Computed values

Formula; Symmetry; System; Functional; Remark; Highest-frequency Γ mode without LO–TO splitting [cm⁻¹]
monoclinic Cl1 Hf1 S2 Tl1; P2₁/m, #11; +1.5% strain applied along the [010] axis; r2SCAN meta-GGA; without LO-TO splitting; 332
tetragonal Al1 As2 B1; P4̄m2, #115; biaxially strained by -1% in the (100) plane; r2SCAN meta-GGA; without LO-TO splitting; 639
Nb2Cr3Mo; R-3m; +0.5% biaxial strain in the (0001) plane; GGA-PBEsol; without LO-TO splitting; 401
tetragonal K2 Se4 Tl1 V1; I4̄2m, #121; -1% strain applied along the [001] axis; r2SCAN meta-GGA; without LO-TO splitting; 375
cubic Ba2 Lu1 O6 P1; Fm3̄m, #225; -; HISS+SOC; without LO-TO splitting; 812
tetragonal Ba1 N1 Ru1; P4₂/mmc, #131; -; MACE-MPA-0 (machine-learned potential); without LO-TO splitting; 490
tetragonal B1 Co1 Pt1 Y2; P4/mmm, #123; -; HSE06 hybrid DFT; without LO-TO splitting; 709
cubic Au1 Cu4 Sn1; F4̄3m, #216; -; PET-OMat-S (machine-learned potential); without LO-TO splitting; 300